Simulation summary

r²SCAN gives triclinic La2S6O21 [P-1, No. 2] a shear modulus G of 19.7 GPa, a tensile modulus of 50.4 GPa, a Poisson ratio (ν) of 0.28, a density ρ of 3.25 g/cm³, a B of 35.2 GPa and a universal anisotropy index A^U of 0.83.
r2SCAN+U predicts that LuNiF6 [C2/m] has an avg. Bader charge (Lu) of 2.41 e, an avg. Bader charge (Ni) of 1.81 e and an avg. Bader charge (F) of -0.70 e.
r2SCAN+rVV10 predicts that tetragonal YAgTe2 [P-42_1m, No. 113] has a conduction-band effective mass parallel to the ab plane of 0.70 m_0 and an electron effective mass along [001] of 0.38 m_0.
r2SCAN+rVV10 shifted to the HSE06 gap gives Tl2YScS4 [P2/m] a refractive index for 589 nm light polarised parallel to the a-axis of 2.82, a refractive index nb at 589 nm of 2.83 and an index of refraction at 589 nm for light polarized perpendicular to the ab-plane of 2.97.
r²SCAN predicts that triclinic KFeRhSe3 [P-1, No. 2] has an energy separation to the next valence band of the same spin of 0.40 eV.
r2SCAN+U shifted to the HSE06 gap predicts that cubic Fe-I boracite [F-43c, No. 219] has a long-wavelength refractive index of 1.86, an ε_inf of 3.45, a refractive index at a wavelength of 589 nm of 1.89, an Abbe number Vd of 40, a photon energy hν at the 1 per micron onset of direct absorption of 3.95 eV and a computed absorption threshold measured from the band-gap energy of 0.02 eV.
r²SCAN gives cubic Pt4Sn12Bi [Im-3, No. 204] a colour parameter L* of 84, a CIELAB a* of 1, a colour coordinate b* of -1 and a CIELAB chroma C* of 1.
r2SCAN+rVV10 gives monoclinic C2H8NBr [P2_1/m, No. 11] a V/N of 9.3 A^3/atom.
r²SCAN predicts that monoclinic Pd2Ag3Au4 [C2/m, No. 12] has a colour parameter L* of 79, a CIELAB a* of 2, a colour coordinate b* of 5 and a CIELAB chroma C* of 5.
r2SCAN+rVV10 gives Y4PTe3 [I4/mmm] a σ_abs/V for a small spherical nanoparticle in water at λ = 400–700 nm of 14 μm²/μm³ and a σ_abs/V for a small spherical nanoparticle in water at λ = 700–1350 nm of 23 μm²/μm³.
r²SCAN gives hexagonal CaZrPt2As2 [P6_3/mmc, No. 194] a colour parameter L* of 65, a CIELAB a* of 2, a colour coordinate b* of -8 and a CIELAB chroma C* of 8.
r²SCAN predicts that La2PdSn4 [Amm2] has a density of states at the Fermi level with spin-orbit coupling of 0.39 per eV per atom.
r²SCAN gives orthorhombic Pd2PtB [Pmmn, No. 59] a width of the energy range where the principal components of Re ε differ in sign of 0.00 eV and a mean imaginary part of the interband dielectric function from 800 to 2500 nm of 33.
r2SCAN+U gives orthorhombic calcium manganese oxide [Imma, No. 74] a largest local spin moment inside an integration sphere of 2.52 μB, an average spin splitting within 1 eV below the valence band maximum of 0.051 eV, a splitting between spin-up and spin-down bands averaged over the bottom 1 eV of empty states of 0.021 eV and an energy of the lowest competing magnetic order relative to the lowest altermagnetic order of 1.3 meV per magnetic atom. In the lab, CaMnO3 (orthorhombic perovskite, Pnma) shows an ordered moment of 2.75 μB (for Mn).
r²SCAN gives hexagonal BaAg2Al3 [P6/mmm, No. 191] a Fermi-level DOS projected onto Ba 5d orbitals (per eV per Ba atom) of 0.43, a Fermi-level DOS projected onto Ag 4d orbitals (per eV per Ag atom) of 0.049 and a Fermi-level DOS projected onto Al 3p orbitals (per eV per Al atom) of 0.37.
HSE06 gives monoclinic Sr3Ge2P4 [P2_1/c, No. 14] a computed band gap of 1.50 eV.